Calculated properties

compound	space group	system	theory	result
PtIn2GeO6	R3	+1.2% uniaxial strain along [0001]	HSE06 hybrid DFT	calculated bandgap energy 0.00 eV
rhombohedral Cd1 Mg2 O7 Zn4	No. 160	-4.5% uniaxial strain along [0001]	GGA-PBEsol	mean atomic volume 12.2 Å³/atom
hexagonal In1 Ni9 Sn2	No. 187	-	PET-OMat-S (machine-learned potential)	B0 121 GPa
monoclinic Cd3 Zn8	No. 12	-	HISS	density of electronic states g(E) within roughly 0.4 eV on either side of the Fermi level 0.249 states/eV per atom